- magnesium zinc tin oxide (MgZnSn2O6) (No. 146), on the lattice of MgZnGe2O6: DFT (PBEsol) electron effective mass 0.30 m₀
- Zn5S3Se2 (No. 160), +1.2% uniaxial strain along [1-100]: DFT-LDA electron effective mass 0.14 m₀
- zinc bismuth tin oxide (ZnBi2SnO6) (No. 146): DFT (PBE) electron effective mass 2.03 m₀
- sarcopside-type Ni3P2O8 (No. 14), +2% uniaxial strain along [010]: DFT (PBEsol) (remark: doubtful) electron effective mass 3.21 m₀
- zinc tin oxide (ZnSn3O4) (No. 99), at 6 GPa: DFT-LDA (remark: doubtful: the gap is so narrow that the bands may be inverted) electron effective mass 0.41 m₀
- scandium lanthanum aluminum oxide (Sc2LaAlO6) (No. 146): DFT (PBEsol) (remark: doubtful) electron effective mass 3.71 m₀
- lithium rhodium aluminum oxide (Li2RhAlO4) (No. 164): SCAN electron effective mass 0.89 m₀
- PbZnGeSe4 (No. 82), on the lattice of PbZnSiSe4: DFT (PBEsol) electron effective mass 0.68 m₀
- Y2Pd2SiTe (No. 160): DFT (PBEsol) (remark: doubtful: the gap is so narrow that the bands may be inverted) electron effective mass 0.39 m₀
- lead tin zirconium oxide (Pb2SnZrO6) (No. 123): DFT (PBEsol) electron effective mass 0.26 m₀
- Ge3Si3N8 (Imm2), +0.75% uniaxial strain along [100]: PBE+D3(BJ) electron effective mass 0.37 m₀
- cubic perovskite CsPbBr3, +1.5% uniaxial strain along [110]: DFT (PBEsol) (remark: doubtful: the result may have an error that comes from the set-up or the analysis) electron effective mass 0.20 m₀
- Ag6STeI2 (No. 5), -2.25% uniaxial strain along [001], other dimensions held: DFT (PBE) electron effective mass 0.09 m₀
- Ca3AsSb (No. 25), +1% biaxial strain in the (001) plane: LAK electron effective mass 0.78 m₀
- Mg4Sn2SiGeN8 (No. 1): DFT (PBEsol) electron effective mass 0.21 m₀
- Sn2PtS5Se (No. 8), +3% biaxial strain in the (100) plane, other dimensions held: DFT (PBE) (remark: doubtful: the k-points may have missed a band edge, or a crossing of bands) electron effective mass 1.20 m₀
- scandium aluminum gallium nitride (Sc4AlGaN6) (No. 12): r2SCAN meta-GGA electron effective mass 0.38 m₀
- YSc4InN6 (Cm): LAK electron effective mass 0.33 m₀
- NaI (Fm-3m), -1% biaxial strain in the (111) plane: DFT (PBE) electron effective mass 0.28 m₀
- Sr2AlSbO6 (No. 225), at 5 GPa: DFT (PBE) electron effective mass 0.30 m₀
- rutile SnO2 (P42/mnm), +1.5% biaxial strain in the (001) plane: LAK electron effective mass 0.21 m₀; vs experimental value: unstrained SnO2 (P42/mnm): electron mass = 0.3 m_e (density-of-states)
- gamma-MgH2 (No. 60), -2% biaxial strain in the (001) plane: DFT (PBE) electron effective mass 0.53 m₀
- BaSrTi2O6 (P4/mmm), -1% uniaxial strain along [110]: DFT (PBE) electron effective mass 0.59 m₀
- mercury zinc sulfide (HgZnS2) (No. 186): TPSS electron effective mass 0.08 m₀